DFT results

We ran vdW-DF2 on LaPdSi in I41md (remark: doubtful: it includes the strain energy of another functional's geometry) and found that its enthalpy of formation is -0.79 eV/atom.
We ran r2SCAN+D3(BJ) on an isolated sheet of BaPbI in R-3m (1L) and found that its enthalpy of formation is -1.40 eV/atom.
We ran PET-OMat-S (machine-learned potential) on Cu12AlSn3 in P-6m2 and found that its enthalpy of formation is -0.04 eV/atom.
We ran DFT (LDA) on an isolated sheet of TiSn3S7Se in Pm (1L) (remark: doubtful: it includes the strain energy of another functional's geometry) and found that its enthalpy of formation is -0.67 eV/atom.
When MgHf2Ni4Al in P-3m1 is calculated with rMS-RPBEl (remark: doubtful: it includes the strain energy of another functional's geometry), the enthalpy of formation is -0.47 eV/atom.
When Ca2GdYLi4Pb4 in C2/m is calculated with DFT (r2SCAN), the enthalpy of formation is -0.62 eV/atom.
We ran DFT (PBEsol) on TiPt5Au3 in Imm2 and found that its enthalpy of formation is -0.32 eV/atom.
When AgAlSeS in I2_12_12_1 is calculated with DFT (PBEsol), the enthalpy of formation is -0.66 eV/atom.
When ordered Ba1.5Sr0.25Ca1.25Mg in C2/m is calculated with hybrid DFT (HSE06) (remark: doubtful: it includes the strain energy of another functional's geometry), the enthalpy of formation is -0.03 eV/atom.
We ran DFT (PBEsol) on Y4RuCu3 in P4/mmm and found that its enthalpy of formation is -0.25 eV/atom.
We ran DFT (PBEsol) on Sc3RuCoAl4 in P-6 and found that its enthalpy of formation is -0.55 eV/atom.
We ran BEEF-vdW on Ni6Cu7Al in Amm2 (remark: doubtful: it includes the strain energy of another functional's geometry) and found that its enthalpy of formation is -0.02 eV/atom.
We ran r2SCAN-L on Ti2Co3Ir in R-3m (remark: doubtful: it includes the strain energy of another functional's geometry) and found that its enthalpy of formation is -0.34 eV/atom.
We ran DFT (r2SCAN) on RhAu8 in I4/mmm and found that its enthalpy of formation is 0.05 eV/atom.
When ordered Sr0.5Ca2.5Sn5 in Amm2 is calculated with DFT (PBEsol), the enthalpy of formation is -0.59 eV/atom.
When LaCoGe2 in Cmcm is calculated with PET-OMat-S (machine-learned potential), the enthalpy of formation is -0.68 eV/atom.